Calculated properties

rutile GeO2 in P42/mnm, Mo on Ge's site, net spin 0 μB at charge +2 and 1 μB at charge +1; HSE (remark: such values missed their lab check); relaxation energy (charge +2, from the geometry of charge +1): 0.86 eV; Huang Rhys factor (charge +2, from the geometry of charge +1): 19; effective phonon energy (charge +2, along the +2/+1 configuration coordinate): 34 meV; relaxation energy (charge +1, from the geometry of charge +2): 1.05 eV; Huang Rhys factor (charge +1, from the geometry of charge +2): 24; effective phonon energy (charge +1, along the +2/+1 configuration coordinate): 36 meV
molybdenum(IV) sulfide, primary knock-on molybdenum atom, 2H polytype, 6-fold S-coordinated, 150-atom supercell at 0 K, r2SCAN+rVV10 lattice constants, recoil along [1 -0.71 -0.29 -0.73], 24° from the nearest bond direction, impact parameter 1.0 Å to the S atom 2.2 Å ahead, single trajectory at a 20.6 eV recoil; r2SCAN molecular dynamics; kinetic energy of the struck atom (at 70.85 fs): 3.37 eV; kinetic energy of the struck atom (at 100.66 fs): 1.28 eV; kinetic energy of the struck atom (at 155.01 fs): 0.91 eV; kinetic energy of the struck atom (at 227.6 fs): 0.33 eV; kinetic energy of the struck atom (at 341 fs): 0.11 eV; kinetic energy of the struck atom (at 509.85 fs): 0.12 eV
Al migration along the N-terminated Rh(111)/TiN(111) coincidence interface, 16:13 surface unit cells, twist angle 13.9°, in-plane strain in TiN of -0.4% and -0.4%; GGA-PBEsol (remark: the same calculation in r2SCAN missed its lab check; an idealized interface); migration barrier of the pair of substitutional Al and a vacancy on Rh sites (along [-101]): 1.75 eV; migration barrier of the pair of substitutional Al and a vacancy on Rh sites (along [1-21]): 1.75 eV
bare (101̄0) β-Si₃N₄, surface N atom (bonded to 3 Si; 2.0 Å below the adsorbate-free surface's top heavy atom) beside reacted acetylacetone (enol) (split into C5H7O2 (on Si) and H (on N)), θ = 0.76 nm⁻²; r2SCAN ΔSCF on r2SCAN+rVV10 geometries (remark: its lab check passed, but had no case like this; other products may be lower); core-level N 1s binding energy (from the vacuum level of the adsorbate-free surface, calibrated to one measured line): 403.11 eV; core-level N 1s binding-energy shift (relative to the substrate's own line): -0.40 eV; initial-state part of the N 1s shift (relative to the substrate's own line): -0.40 eV; final-state (screening) part of the N 1s shift (relative to the substrate's own line): 0.00 eV
Ir in Fm-3m, randomly placed Mg atoms on Ir sites, 12.0 per 100 lattice sites; r2SCAN on PBEsol geometries; density of states at the Fermi level: 0.81 states/(eV atom)
monoclinic ZrO2 in P21/c, Mn on Zr's site, charge -1, spin 2, about C1 symmetry, nucleus: O with 1 Mn at 1.89 Å and 2 Zr at 2.06 to 2.15 Å, 1.89 Å from the atom with the most spin; HSE; net p spin on the atom (in its PAW sphere): -0.014 electrons
non-crystalline In–Ga–Zn oxide with [In]:[Ga]:[Zn] = 1:2:1, 11 non-hydroxyl O atoms (those within 4 Å of the defect) at interstitial H (charge -1; as a hydroxyl; nearest metals Ga at 2.4 Å, Ga at 2.5 Å, In at 3.1 Å, Ga at 3.3 Å and Ga at 3.3 Å); r²SCAN (remark: not checked against measurements; a learned potential made the glass; metals trap two of the electrons, and in HSE06 such forms are almost never as stable as charge +1; includes a lasting rearrangement of the glass; without the cell's charged background, about 0.2 eV higher per unit of positive charge); mean initial-state O 1s binding-energy shift (relative to the same atoms without the defect): -0.11 eV
BaZrO₃ (perovskite, 8 f.u. cell, 6 Hf in place of Zr), one quasi-random cell, stress-free, space group Pmma, pseudocubic axes a ≤ b ≤ c; DFT-LDA (remark: not checked against measurements; its symmetry isn't settled); lattice constant a: 4.126 Å; lattice constant b: 4.126 Å; lattice constant c: 4.141 Å; volume per formula unit: 70.49 Å³; mean bond angle at the anions that join octahedra: 173.9 degrees
gaseous AlMe2(SiH3), name: dimethyl(silyl)aluminium; G0W0@ωB97X-D3(BJ)//ωB97X-D3(BJ); binding energy of occupied level 1 (counted from the highest, with levels of like energy grouped): 9.5 eV
In6/Rh(111), lowest in energy among the heaped or upright isomers; GGA-PBEsol; shortest In-In distance within the cluster: 3.06 Å; shortest distance to a surface Rh atom: 2.59 Å; net Bader charge on the cluster: 1.76 e; net Hirshfeld spin moment on the cluster: 0.0 μB; adhesion energy against the free cluster frozen in this shape (positive if bound): 12.82 eV
monoclinic hafnium dioxide, V(O)-Ba(Hf) complex, charge +1, spin 1/2, on the O site with 3 Hf at a mean 2.08 Å, about C1 symmetry, nucleus: Hf with 7 O at 2.01 to 2.27 Å, 4.07 Å from the atom with the most spin; DD-PBE0 on HSE06 geometries (remark: this charge is never the stable one; the isotropic part lacks core polarization); isotropic ¹⁷⁷Hf hyperfine coupling a: 4.17 MHz; axial ¹⁷⁷Hf hyperfine coupling b (A∥ = a + 2b): 1.14 MHz
hexagonal zinc(II) oxide in P6₃mc, V_Zn at the c-screw threading dislocation along [0001], screw dislocation, b = [0001], line parallel to b, lowest-energy core configuration found, 1 defect per 10.4 Å of dislocation length; r²SCAN; distance of its best site from the core's centre (charge 0): 0.7 Å
gallium(III) nitride in P6₃mc, periodically ordered alloy containing 1 Sc_Ga per 8 Ga lattice sites, wurtzite-type, uncharged Ga₇ScN₈ cell in space group P3m1, [0001] tensile loading with all other stresses relaxed to zero; r²SCAN; transverse strain (perpendicular to the load and to [2-1-10], at 12.9% tensile strain): -1.9 %; transverse strain (perpendicular to the load and to [2-1-10], at 13.3% tensile strain): -1.9 %; transverse strain (perpendicular to the load and to [2-1-10], at 15% tensile strain): -1.8 %
glassy HfAl₂O₅, one N2 molecule, at one cell's bottleneck, in a ring of 4 Al, 1 Hf and 5 O atoms, centred 1.92 Å from the nearest atom of the undisturbed glass, closest contact N to Hf 2.29 Å, at the transition state; r2SCAN+rVV10 (remark: a learned potential made the glass; for the intact gas, which may also react with the glass); harmonic wavenumber of the guest with the glass held still (highest mode): 2300 cm-1; harmonic wavenumber of the guest with the glass held still (2nd highest mode): 460 cm-1; harmonic wavenumber of the guest with the glass held still (3rd highest mode): 450 cm-1; harmonic wavenumber of the guest with the glass held still (4th highest mode): 350 cm-1; harmonic wavenumber of the guest with the glass held still (5th highest mode): 210 cm-1
gaseous SeF4, name: selenium tetrafluoride; G0W0@ωB97X-D3(BJ)//ωB97X-D3(BJ) (remark: not checked against measurements); binding energy of occupied level 8 (counted from the highest, with levels of like energy grouped): 25.3 eV; binding energy of occupied level 9 (counted from the highest, with levels of like energy grouped): 36.9 eV; binding energy of occupied level 10 (counted from the highest, with levels of like energy grouped): 38.6 eV; binding energy of occupied level 11 (counted from the highest, with levels of like energy grouped): 39.9 eV
ordered Hf₀.₅Zr₀.₅O₂ in Pc, Sc(Hf)-Sc(Hf) complex, atomically ordered alloy, global-minimum geometry for each charge state q; HSE (remark: the pair may not be bound; not checked against measurements); transition level above valence band (0/-2): 1.34 eV; pressure coefficient of the transition level's height above the valence band (0/-2): -4 meV/GPa; pressure coefficient of the transition level's depth below the conduction band (0/-2): 15 meV/GPa